{"formula": "SiC", "sg": "P6_3mc", "case": "Cu_i at the (0001) double Shockley stacking fault (2SSF) of type (6,2), 4H polytype, Zhdanov numbers counted towards the Si face, charge +1", "xc": "r2SCAN (VASP)", "q_Bader(Cu) at the lowest-energy site near the fault centre [e]": 0.3, "shortest Cu-C bond length on the energetically lowest site close to the fault's centre [Å]": 1.962}
{"formula": "bare Cu2O (111) substrate", "case": "surface Cu atom (bonded to O, and to O of the adsorbate; 0.6 Å below the adsorbate-free surface's top heavy atom) beside intact adsorbed MeOH, coverage 0.81 per nm²", "xc": "r2SCAN on r2SCAN+rVV10 geometries", "remark": "another termination may be more stable; the surface is metastable, as it has a lower form; includes a rearrangement of the slab", "Bader effective charge of copper in the ground state [e]": 0.56, "Bader charge on Cu in the core-hole state, including the charge of the hole [e]": 1.13}